Computed values

* 2H-MoTe<sub>2</sub>, Ti-on-Mo substitution: r²SCAN+rVV10 Bader charge of the Ti atom in charge state -1 1.39 e, Bader charge of the Ti atom in charge state -2 1.37 e
* HgPd (space group P2<sub>1</sub>3, no. 198), after r2SCAN structural relaxation: HSE06 + Boltzmann transport with a constant mean free path (remark: the same calculation in r2SCAN missed its lab check) ordinary Hall coefficient R<sub>0</sub> in the weak-field limit at 295 K (negative for electron-like carriers) -0.985 ×10⁻¹⁰ m³/C
* HexSH adsorbed on Si(100)-(2×1), with one OH and one H on each dimer, and every OH on the same side of the row, coverage 0.85 per nm², intact: RPBE-D3//r²SCAN+rVV10 (remark: not checked against measurements) adsorption energy, defined as E(adsorbate/surface) − E(surface) − E(free adsorbate) -0.72 eV
* H_i defect in amorphous In-Ga-Zn oxide, cation ratio In:Ga:Zn = 1:3:2, realization no. 4 of the 168-atom cell: HSE06 (relaxed in HSE06) + transition-state theory with r²SCAN prefactors (remark: a learned potential made the glass; the activation energy is too high, to judge by measurements) lg(D / cm² s⁻¹) at 100 °C for q = +1 -18.3, lg(D / cm² s⁻¹) at 200 °C for q = +1 -14.8, lg(D / cm² s⁻¹) at 300 °C for q = +1 -12.4, lg(D / cm² s⁻¹) at 400 °C for q = +1 -10.8
* Pb adatom on freestanding N-doped divacancy graphene with 4 N atoms substituted at the vacancy edge: rev-vdW-DF2 on r²SCAN+rVV10 geometries (remark: not checked against measurements) energy barrier for passing through the monolayer from the landing site 4.72 eV
* the gas-phase reaction SbMe2(SH) → SbMe2 + SH: ωB97M(2)//PBE0-D3(BJ) (remark: not checked against measurements) reaction enthalpy for bond cleavage at 298 K 273.3 kJ/mol
* bare Mo(110) slab, C atom (in C6H13S; bonded to 3 H and C) of reacted HexSH (split into C6H13S (on Mo) and H (on Mo)), 0.89 nm⁻² coverage: r²SCAN ΔSCF on r²SCAN+rVV10 geometries (remark: its lab check passed, but had no case like this; other products may be lower) BE(C 1s) relative to the Fermi edge with single-line experimental calibration 284.76 eV
* amorphous InGaZnO<sub>4</sub>, Zn atom (bonded to 4 O; 2.49 Å from the defect) at an O vacancy (charge +2; the missing O was bonded to 2 Ga and 1 Zn; nearest metals Ga at 1.6 Å, Zn at 1.9 Å, Zn at 2.5 Å, Ga at 2.8 Å and Zn at 3.1 Å): HSE06 on r²SCAN geometries (remark: such values missed their lab check; a learned potential made the glass; includes a lasting rearrangement of the glass) ⁶⁷Zn quadrupole coupling C_Q (eQV_zz/h) 18.1 MHz
* gaseous MoBr2⁻, sextet, anion of: molybdenum dibromide: ωB97X-D3(BJ) mode 1 harmonic frequency (4 modes sorted low to high) 51 1/cm, mode 2 harmonic frequency (4 modes sorted low to high) 52 1/cm, mode 3 harmonic frequency (4 modes sorted low to high) 173 1/cm, mode 4 harmonic frequency (4 modes sorted low to high) 254 1/cm
* TaNF<sub>4</sub>* → TaNF<sub>3</sub>* + F* on the N-terminated ε-TaN(10-11) surface: optB88-vdW//rev-vdW-DF2 (remark: the same calculation in rev-vdW-DF2 missed its lab check) activation barrier relative to the adsorbed reactant 0.24 eV
* bixbyite In<sub>2</sub>O<sub>3</sub> (space group Ia-3, no. 206), O interstitial next to an O interstitial, charge state -2: r2SCAN (remark: such values missed their lab check, which had only other elements) initial-state In 3d core-level binding energy shift relative to the pristine crystal for an atom 1.4 Å from the defect center -0.66 eV, initial-state In 3d core-level binding energy shift relative to the pristine crystal for an atom 2.3 Å from the defect center -0.75 eV, initial-state In 3d core-level binding energy shift relative to the pristine crystal for an atom 2.9 Å from the defect center -0.88 eV, initial-state In 3d core-level binding energy shift relative to the pristine crystal for an atom 3.5 Å from the defect center -0.95 eV, initial-state In 3d core-level binding energy shift relative to the pristine crystal for an atom 4.0 Å from the defect center -0.48 eV, initial-state In 3d core-level binding energy shift relative to the pristine crystal for an atom 4.2 Å from the defect center -0.92 eV
* NH<sub>3</sub> + I → NH<sub>2</sub> + HI reaction with all species adsorbed on Cu(111): optB88-vdW//rev-vdW-DF2 (remark: the same calculation in rev-vdW-DF2 missed its lab check; only an estimate, as no saddle converged) E<sub>a</sub> relative to separately adsorbed reactants 2.13 eV